Computed values

According to r2SCAN+rVV10, the band of the skeletal bend at CH bonded to two C and Hf (the lower in wavenumber of 2 such; 2 modes per cell) at the reacting site before the step O-Hf(C5H5)(NMe2)(OH)* + H2O → O-Hf(C5H5)(OH)2* + HNMe2 (earlier: HfCp(NMe2)3 binds at O-H and loses NMe2 as HNMe2, then H2O replaces the grafted group's NMe2 with OH, releasing HNMe2) on α-cristobalite SiO2(101) with 4.9 single silanols per nm² (1.6 nm² cell) (remark: not checked against measurements) has an infrared band strength per cell for out-of-plane polarisation of 1.1 km/mol.